{"compound": "AgCo₄Sn", "space_group": "#216", "method": "HSE06", "remark": "doubtful; without LO-TO splitting", "highest phonon wavenumber at q = 0 (without LO–TO splitting) [cm^-1]": 385}
{"compound": "Nb₃W₅", "space_group": "#5", "method": "SevenNet-l3i5 (machine-learned potential)", "remark": "without LO-TO splitting", "highest phonon wavenumber at q = 0 (without LO–TO splitting) [cm^-1]": 211}
{"compound": "VCoSi", "space_group": "#189", "method": "r2SCAN+SOC", "magnetic moment per atom [μ_B/atom]": 0.42}
{"compound": "CaIrRuSi2", "space_group": "I-4m2", "method": "r2SCAN", "density of electronic states g(E) within roughly 0.2 eV on either side of the Fermi level [states/eV per atom]": 0.462}
{"compound": "Fr₂AgGaF₆", "space_group": "#225", "system": "(111) plane strained biaxially by -1.5%", "method": "PBEsol", "elastic strain energy [meV per atom]": 1.716, "average in-plane normal stress (+ tensile, − compressive) [GPa]": -1.071}
{"compound": "Sn₂Ge₂Se₃Te", "space_group": "#6", "system": "+1.5% [010] uniaxial strain", "method": "rVV10", "lowest zone-center optical phonon frequency (negative if imaginary) [cm^-1]": 22.89}
{"compound": "Sc4Ti2MgZnN2", "space_group": "I4/mmm", "method": "LDA", "remark": "doubtful: the cell and its end members may not have kept one structure", "ΔE_mix vs. P4/mmm Sc₂TiZnN and P4/mmm Sc₂TiMgN [meV per atom]": 11.90}
{"compound": "InAl₂N₃", "space_group": "#156", "system": "under an applied pressure of 1.5 GPa", "method": "r2SCAN", "calculated E_gap [eV]": 1.61}